crystal & case & functional & remark & result \\
\hline
α-cristobalite SiO$_2$(101) surface with 4.9 single silanol groups per nm² & band of the antisymmetric Al-O stretch of OH bonded to Al (one mode per cell) at the reacting site before the step Al-O-H* + HfCl4 → Al-O-HfCl3* + HCl (earlier: AlMe3 monomer binds at O-H and loses Me as CH4, then H2O replaces the grafted group's Me with OH, releasing CH4 (twice)), cell area 1.6 nm² & rev-vdW-DF2 & - & mean bond distance of the stretching bonds 1.736 angstrom \\
(0001)-oriented β-Si$_3$N$_4$ with 6.0 NH$_2$ and 6.0 NH surface species per nm² & band of the symmetric C-H stretch of CH3 bonded to C (2 modes per cell) at the reacting site after the step Ru(dmbd)(CO)3 → Ru(dmbd)(CO)2* + CO (dmbd = 2,3-dimethylbutadiene), cell area 1.5 nm² & r2SCAN+rVV10 & the product may have lower forms & mean bond distance of the stretching bonds 1.096 angstrom; bond-parallel Cartesian force constant k$_∥$ between the two bonded atoms 29.1 eV/Å² \\
hydrogen-terminated silicon (100)-(2×1) with one hydrogen atom at each end of every dimer & band of the C-N stretch of N bonded to C and Mo (mixed with the rock of CH3 bonded to C; skeletal bend at C bonded to three C and N; the 2nd highest in wavenumber of 3 such; one mode per cell) at the reacting site after the step Si-H* + Mo(NtBu)2(NMe2)2 → Si-Mo(NtBu)2(NMe2)* + HNMe2, cell area 1.2 nm² & rev-vdW-DF2 & the product may have lower forms & mean bond distance of the stretching bonds 1.452 angstrom \\
clean Ru(0001) surface & band of the symmetric Ru-C stretch of C bonded to two C and three Ru (mixed with the Ru-C stretch of CH bonded to two C and Ru; one mode per cell) at the reacting site after the step C5H5* → C5H4* + H* (earlier: Cp is adsorbed alone), cell area 1.0 nm² & rev-vdW-DF2 & the product may have lower forms & mean bond distance of the stretching bonds 2.255 angstrom \\
hydroxylated (001) surface of monoclinic HfO$_2$ with 7.6 bridging OH groups per nm² & band of the antisymmetric Hf-O stretch of O bonded to three Hf (the highest in wavenumber of 3 such; one mode per cell) at the reacting site before the step O-H* + (O)2HfCl2* → (O)3HfCl* + HCl (earlier: HfCl4 binds at O-H and loses Cl as HCl, then the grafted group loses Cl as HCl to another O-H; one surface proton had also moved), cell area 1.1 nm² & PBEsol & - & mean bond distance of the stretching bonds 1.994 angstrom \\
amorphous InGaZnO$_4$ with a surface OH density of 6.9 nm⁻² & band of the Ga-O stretch of OH bonded to Ga (one mode per cell) at the reacting site before the step O-SiH3* + H2O → O-SiH2(OH)* + H2 (earlier: SiH3(NiPr2) binds at O-H and loses NiPr2 as HNiPr2), cell area 1.2 nm² & PBEsol & one small patch, and a learned potential made the glass & mean bond distance of the stretching bonds 1.827 angstrom \\
clean W(110) surface & band of the C-C stretch of CH bonded to two C and W (mixed with the bend of CH bonded to two C and W; bend of CH bonded to two C and two W; the 3rd highest in wavenumber of 3 such; one mode per cell) at the reacting site after the step aniline → NHPh* + H* (aniline dissociates at a bond to H), cell area 1.1 nm² & rev-vdW-DF2 & the product may have lower forms & mean bond distance of the stretching bonds 1.456 angstrom \\
AlN(10$\bar{1}$0) with OH and H coadsorbed one per site on all first-layer Al and N atoms respectively & band of the antisymmetric C-H stretch of CH3 bonded to N (the higher in wavenumber of 2 such; 5 modes per cell) at the reacting site after the step O-H* + Hf(NMe2)4 → O-Hf(NMe2)3* + HNMe2, cell area 0.9 nm² & r2SCAN+rVV10 & the product may have lower forms & mean bond distance of the stretching bonds 1.096 angstrom \\
bare rutile-type SnO$_2$(110) & band of the antisymmetric Sn-O stretch of O bonded to Hf and three Sn (the higher in wavenumber of 2 such; one mode per cell) at the reacting site after the step HfCl4 → HfCl3* + Cl*, cell area 1.3 nm² & rev-vdW-DF2 & the product may have lower forms & mean bond distance of the stretching bonds 2.136 angstrom \\
otherwise hydrogen-terminated Ge(110) surface & band of the Ge-P stretch of PH2 bonded to Ge (one mode per cell) at the reacting site after the step PH3(g) → PH2* + H* (at two bonded surface atoms (bare Ge and bare Ge)), cell area 1.4 nm² & r2SCAN+rVV10 & the product may have lower forms & mean bond distance of the stretching bonds 2.344 angstrom; bond-parallel Cartesian force constant k$_∥$ between the two bonded atoms 8.1 eV/Å² \\
clean Rh(111) surface & band of the Rh-O stretch of O bonded to Mo and Rh (2 modes per cell) at the reacting site after the step MoO2Cl2 → MoO2Cl* + Cl*, cell area 1.0 nm² & PBEsol & the product may have lower forms & mean bond distance of the stretching bonds 2.079 angstrom \\
bare Ir(111) & band of the Si-H stretch of SiH bonded to three Ir (one mode per cell) at the reacting site after the step SiH3* → SiH2* + H* (earlier: SiH4 dissociates at its bond to H), 1.0 nm² cell & rev-vdW-DF2 & one H had left the Si atom beforehand, which the equation doesn't show; the product may have lower forms & mean bond distance of the stretching bonds 1.493 angstrom \\